orthorhombic Ti₆TaRh₅ in No. 71 / r2SCAN, with independent particles / film extinction coefficient at 248 nm: 3.25 / real part of the film's complex refractive index at 248 nm: 1.80
cubic Cs₃SbS₃ in No. 198 / r2SCAN+rVV10 / ρ: 3.84 g/cm3 / formation energy ΔE_cp relative to the most competing phases: -84 meV atom⁻¹ / cohesive energy: 3.24 eV/atom
α-Al₄SiC₄ / perturbation theory (r2SCAN) / electronic relative permittivity ε_el provided to AMSET: 7.1
CuSc5S8 in F-43m / Boltzmann equation in r2SCAN / coherence fraction κ_C/(κ_P + κ_C) at 300 K from r2SCAN BTE calculations: 6.23 % / r2SCAN Boltzmann-transport lattice thermal conductivity anisotropy (highest/lowest direction) at 300 K: 1.00 / lowest principal lattice thermal conductivity at 300 K from the phonon Boltzmann equation with r2SCAN force constants: 4.22 W/m·K / mean phonon Γ/ω at 300 K (r2SCAN BTE): 2.07 % / r2SCAN direction-averaged lattice thermal conductivity κ_L at 300 K: 4.22 W/m·K